Computed values

Compound  Theory  Remark  Result
Sb3Pd gate electrode on HfO2  r²SCAN with HSE06 band edges  a learned potential made the glass; doubtful  barrier height ΦBp 3.15 eV
amorphous Sc0.8Al0.2O1.5 on GaN  r²SCAN with hybrid band edges  a learned potential made the glass  hole barrier height 0.940 eV
Tc3Al gate electrode on SiO2  r²SCAN with HSE06 band edges  a learned potential made the glass; doubtful  barrier height ΦBp 5.01 eV
FePd gate electrode on ZrO2  r²SCAN with HSE06 band edges  a learned potential made the glass; doubtful  barrier height ΦBp 3.32 eV
RuTa on amorphous ZrO2  r²SCAN with HSE06 band edges  a learned potential made the glass; doubtful  barrier height ΦBp 3.79 eV
RuSi gate electrode on ZrO2  r²SCAN with HSE06 band edges  a learned potential made the glass; doubtful  barrier height ΦBp 3.72 eV
TiSi gate electrode on ZrO2  r²SCAN with HSE06 band edges  a learned potential made the glass; doubtful  barrier height ΦBp 4.02 eV
Ta3W gate electrode on HfO2  r²SCAN with HSE06 band edges  a learned potential made the glass; doubtful  barrier height ΦBp 4.14 eV